* Mo2SSe2Te, isolated sheet, +1.5% in-plane biaxial strain: DFT-PBE (remark: without LO-TO splitting) top zone-centre optical mode 327 cm-1
* rock-salt titanium monocarbide, at a pressure of 8 GPa: DFT-PBEsol (remark: without LO-TO splitting) top zone-centre optical mode 568 cm-1
* ordered Ga0.5Al0.5P (P-4m2), +1.5% (001) biaxial strain: DFT-PBE (remark: without LO-TO splitting) top zone-centre optical mode 431 cm-1
* Ca-Zr-In-Sn compound CaZrIn3Sn3 (P4mm): SevenNet-0 (machine-learned potential) (remark: without LO-TO splitting) top zone-centre optical mode 150 cm-1